Computed values

CuInS<sub>2</sub> (110) (I-42d) on top of BaTiO<sub>3</sub> (010) (Amm2); r2SCAN+rVV10; work of separation: 1.23 J/m²; shortest distance across: 2.27 Å; interface dipole: 1.22 eV
amorphous Sc1O0.91N0.39 on GaN; dielectric-dependent PBE0 (remark: a learned potential made the glass); calculated insulator gap: 3.968 eV